Sc2Pd2Ag (P4/mbm), neutral B interstitial, 30-atom cell by HSE06 => N(E) within ~0.4 eV of E$_F$ 0.465 states/eV per atom
MnNiS$_4$ (Imma), N incorporated on the S sublattice (next to 2 Mn and 1 Ni), 6.25% N by HISS (remark: not the ground state) => N(E) within ~0.4 eV of E$_F$ 0.131 states/eV per atom, DOS spin polarization near E$_F$ 97.95 %, net spin magnetization integrated over the cell 11 μ_B, maximum local spin moment 3.516 μ_B
HfZr$_2$Se$_2$Te$_4$ (P1), As incorporated on the Te sublattice (site 1 of 4), 1 in 16 by r²SCAN => N(E) within ~0.4 eV of E$_F$ 0.165 states/eV per atom
CaLa$_4$Te$_5$ (I4/mmm), neutral missing La atom (site 1 of 2), 50-atom cell by HSE03 => N(E) within ~0.4 eV of E$_F$ 0.415 states/eV per atom
IrPd$_3$Ge$_2$Si$_2$ (Pm), As incorporated on the Ge sublattice (site 2 of 2), 25% As by r2SCAN-L => N(E) within ~0.4 eV of E$_F$ 0.288 states/eV per atom
Ti$_3$As (I$\bar{4}$) by r2SCAN+D3(BJ)-ATM => N(E) within ~0.4 eV of E$_F$ 0.787 states/eV per atom
HfRuNiZn (Pmmm), Ti incorporated on the Hf sublattice, 25% Ti by PBEsol => N(E) within ~0.4 eV of E$_F$ 0.279 states/eV per atom
Sc5SiSe4 (I4/m) by HSE12s => N(E) within ~0.4 eV of E$_F$ 0.379 states/eV per atom